Calculated properties

## TaNbN (space group P31m)
PET-MAD-S 1.6 (machine-learned potential) results
bulk modulus: 229 GPa

## Zr3TiSe8 (space group Pmm2)
r2SCAN+D3(BJ) results
lattice constant a: 3.729 Å
lattice constant b: 10.57 Å
lattice constant c: 7.924 Å
density: 5.067 g/cm³
mean distance to the nearest neighbour: 2.562 Å
mean spacing of the layers: 7.925 Å

## CoNiSi4 (space group P4/mmm), (101) facet, 12.3 Å thin film
revPBE results
work function: 4.83 eV

## La4BiSb (space group I4mm), Sn substituting for Sb, 1 in 5
r²SCAN results
substitution energy: 1.01 eV